Calculations on HoPt (Pnma) with r2SCAN meta-GGA (remark: 4f moments left out) yield a magnetic moment per atom of 0.00 μ_B/atom.
With r²SCAN+rVV10, we obtain for the (101̄2) surface plane of CePH (P6₃/mmc) a γ_surf of 1.41 J/m^2.